Calculated properties

Within a collision-limit estimate on ωB97M-V//PBE0-D3(BJ), the gas-phase reaction TiPhCl3 → TiCl3 + Ph (remark: not checked against measurements; unsure, as CCSD(T) disagrees) is found to have a common logarithm of an upper bound on the high-pressure-limit rate constant in s⁻¹ at 300 °C of -2.9 and a common logarithm of an upper bound on the high-pressure-limit rate constant in s⁻¹ at 400 °C of 0.3.
Within a collision-limit estimate on CCSD(T)//PBE0-D3(BJ), the gas-phase reaction Fe(C6H6)(C4H6) → Fe(C6H6) + butadiene (C4H6: butadiene) (remark: not checked against measurements; a large T1 diagnostic; the program warned about an electronic state) is found to have a common logarithm of an upper bound on the high-pressure-limit rate constant in s⁻¹ at 200 °C of -11.6, a common logarithm of an upper bound on the high-pressure-limit rate constant in s⁻¹ at 300 °C of -6.1 and a common logarithm of an upper bound on the high-pressure-limit rate constant in s⁻¹ at 400 °C of -2.2.
Within a collision-limit estimate on CCSD(T)//PBE0-D3(BJ), the gas-phase reaction InMe2(CF3) → InMe2 + CF3 (remark: not checked against measurements) is found to have a common logarithm of an upper bound on the high-pressure-limit rate constant in s⁻¹ at 200 °C of -11.6, a common logarithm of an upper bound on the high-pressure-limit rate constant in s⁻¹ at 300 °C of -6.4 and a common logarithm of an upper bound on the high-pressure-limit rate constant in s⁻¹ at 400 °C of -2.7.
the gas-phase reaction [RhCl(PF3)2]2 → 2 RhCl(PF3)2 was studied in a collision-limit estimate on ωB97M(2)//PBE0-D3(BJ) (remark: not checked against measurements), where its common logarithm of an upper bound on the high-pressure-limit rate constant in s⁻¹ at 200 °C equals -8.8, its common logarithm of an upper bound on the high-pressure-limit rate constant in s⁻¹ at 300 °C equals -3.6 and its common logarithm of an upper bound on the high-pressure-limit rate constant in s⁻¹ at 400 °C equals 0.0.
the gas-phase reaction NbF5(NCMe) → NbF5 + MeCN (NCMe: acetonitrile) was studied in a collision-limit estimate on PBE0-D3(BJ) (remark: not checked against measurements), where its common logarithm of an upper bound on the high-pressure-limit rate constant in s⁻¹ at 200 °C equals 8.7, its common logarithm of an upper bound on the high-pressure-limit rate constant in s⁻¹ at 300 °C equals 10.2 and its common logarithm of an upper bound on the high-pressure-limit rate constant in s⁻¹ at 400 °C equals 11.2.
the gas-phase reaction In(SiH3)Cl2 → In(SiH3)Cl + Cl was studied in a collision-limit estimate on PBE0-D3(BJ) (remark: not checked against measurements), where its common logarithm of an upper bound on the high-pressure-limit rate constant in s⁻¹ at 200 °C equals -24.3, its common logarithm of an upper bound on the high-pressure-limit rate constant in s⁻¹ at 300 °C equals -17.1 and its common logarithm of an upper bound on the high-pressure-limit rate constant in s⁻¹ at 400 °C equals -12.0.
Within a collision-limit estimate on r2SCAN-D4//PBE0-D3(BJ), the gas-phase reaction Ga(SiH3)3 → Ga(SiH3)2 + SiH3 (remark: not checked against measurements) is found to have a common logarithm of an upper bound on the high-pressure-limit rate constant in s⁻¹ at 200 °C of -10.0, a common logarithm of an upper bound on the high-pressure-limit rate constant in s⁻¹ at 300 °C of -5.0 and a common logarithm of an upper bound on the high-pressure-limit rate constant in s⁻¹ at 400 °C of -1.5.
Within a collision-limit estimate on CCSD(T)//PBE0-D3(BJ), the gas-phase reaction TaCl4(O2CH) → TaCl4 + O2CH (remark: not checked against measurements; a large T1 diagnostic; the program warned about an electronic state) is found to have a common logarithm of an upper bound on the high-pressure-limit rate constant in s⁻¹ at 200 °C of -26.4, a common logarithm of an upper bound on the high-pressure-limit rate constant in s⁻¹ at 300 °C of -18.4 and a common logarithm of an upper bound on the high-pressure-limit rate constant in s⁻¹ at 400 °C of -12.8.
Within a collision-limit estimate on ωB97M-V//PBE0-D3(BJ), the gas-phase reaction Rh(Me-amd)(C2H4)2 → Rh(Me-amd)(C2H4) + C2H4 (Me-amd: N,N'-dimethylacetamidinato) (remark: not checked against measurements) is found to have a common logarithm of an upper bound on the high-pressure-limit rate constant in s⁻¹ at 200 °C of 2.6.
Within a collision-limit estimate on PBE0-D3(BJ), the gas-phase reaction TiCpCl3 → TiCl3 + Cp (remark: not checked against measurements) is found to have a common logarithm of an upper bound on the high-pressure-limit rate constant in s⁻¹ at 200 °C of -13.3, a common logarithm of an upper bound on the high-pressure-limit rate constant in s⁻¹ at 300 °C of -7.6 and a common logarithm of an upper bound on the high-pressure-limit rate constant in s⁻¹ at 400 °C of -3.6.
the gas-phase reaction LaCp2(NEtMe) → LaCp2 + NEtMe was studied in a collision-limit estimate on PBE0-D3(BJ) (remark: not checked against measurements), where its common logarithm of an upper bound on the high-pressure-limit rate constant in s⁻¹ at 200 °C equals -14.9, its common logarithm of an upper bound on the high-pressure-limit rate constant in s⁻¹ at 300 °C equals -8.8 and its common logarithm of an upper bound on the high-pressure-limit rate constant in s⁻¹ at 400 °C equals -4.5.
Within a collision-limit estimate on PBE0-D3(BJ), the gas-phase reaction Ta(SiH3)F4 → TaF4 + SiH3 (remark: not checked against measurements) is found to have a common logarithm of an upper bound on the high-pressure-limit rate constant in s⁻¹ at 200 °C of -6.3, a common logarithm of an upper bound on the high-pressure-limit rate constant in s⁻¹ at 300 °C of -2.1 and a common logarithm of an upper bound on the high-pressure-limit rate constant in s⁻¹ at 400 °C of 0.9.
the gas-phase reaction InMe2(GeH3) → InMe2 + GeH3 was studied in a collision-limit estimate on CCSD(T)//PBE0-D3(BJ) (remark: not checked against measurements), where its common logarithm of an upper bound on the high-pressure-limit rate constant in s⁻¹ at 200 °C equals -10.9, its common logarithm of an upper bound on the high-pressure-limit rate constant in s⁻¹ at 300 °C equals -5.9 and its common logarithm of an upper bound on the high-pressure-limit rate constant in s⁻¹ at 400 °C equals -2.4.
Within a collision-limit estimate on ωB97M-V//PBE0-D3(BJ), the gas-phase reaction Ti(OH)(OMe)3 → Ti(OMe)3 + OH (remark: not checked against measurements) is found to have a common logarithm of an upper bound on the high-pressure-limit rate constant in s⁻¹ at 200 °C of -28.7, a common logarithm of an upper bound on the high-pressure-limit rate constant in s⁻¹ at 300 °C of -20.5 and a common logarithm of an upper bound on the high-pressure-limit rate constant in s⁻¹ at 400 °C of -14.8.
the gas-phase reaction WCl4(NMe2)2 → WCl3(NMe2)2 + Cl was studied in a collision-limit estimate on ωB97M(2)//PBE0-D3(BJ) (remark: not checked against measurements), where its common logarithm of an upper bound on the high-pressure-limit rate constant in s⁻¹ at 400 °C equals -2.4.
Within a collision-limit estimate on r2SCAN-D4//PBE0-D3(BJ), the gas-phase reaction Ta(NMe2)5 → Ta(NMe2)4 + NMe2 (remark: not checked against measurements) is found to have a common logarithm of an upper bound on the high-pressure-limit rate constant in s⁻¹ at 400 °C of -0.4.